First-principles data

gas-phase reaction Al(N(CH3)2)2(iPr-amd) → Al(N(CH3)2)2 + iPr-amd, iPr-amd: N,N'-diisopropylacetamidinate by CCSD(T)//PBE0-D3(BJ) (remark: not checked against measurements) → ΔH_298K of reaction 498.6 kJ/mol
gas-phase reaction CH2CCHCCH → CHCCHCCH + H by PBE0-D3(BJ) (remark: not checked against measurements) → ΔH_298K of reaction 347.3 kJ/mol, ΔrS at 298 K, 1 bar 114 J/(mol K)
gas-phase reaction BH2(nPr) → BH + C3H8 by PBE0-D3(BJ) (remark: not checked against measurements) → ΔH_298K for the reaction 375.1 kJ/mol, molar reaction entropy Δ_rS_m at 298 K and 1 bar 126 J/(mol K)
gas-phase insertion pathway from HfI4 + SiH2 to Hf(SiH2I)I3 by PBE0-D3(BJ)//ωB97X-D3(BJ) (remark: the same calculation in ωB97M-V missed its lab check on transition metals' reaction enthalpies; the bond is only partly broken in the product) → 298 K reaction enthalpy -166.9 kJ/mol